First-principles data

InGaAl4P2As4 (space group Cm, monoclinic), same cell size and shape as InGaAl4P2Sb4 by PET-OMat-S (machine-learned potential) (remark: without LO-TO splitting) -> maximum zone-center phonon frequency (no LO-TO splitting) 333 cm^-1
BiSb3Nb4O16 (space group P1, triclinic) by N12 (remark: doubtful: the cell isn't fully relaxed) -> formation enthalpy -2.13 eV atom⁻¹
TaNbCo (space group Fmmm, orthorhombic) by r2SCAN -> lattice parameter a 4.987 angstrom, unit cell dimension b 8.476 angstrom, cell parameter along the c axis 8.717 angstrom, calculated density 12.00 g/cm³, average nearest-neighbor distance ⟨dNN⟩ 2.565 angstrom
GaAl2As2Sb (space group I-4m2, tetragonal), uniaxial [100] strain of +1.5% by evGW@r²SCAN -> calculated electronic band gap 1.81 eV